crystal, symmetry, method, remark, ΔE_mix vs. P3m1 BaMg₂SbBi and P3m1 BaMg₂AsBi [meV per atom]
ordered BaMg₂Sb₀.₅As₀.₅Bi, "Cm, No. 8", DFT-LDA, doubtful: it includes the strain energy of another functional's geometry, 3.268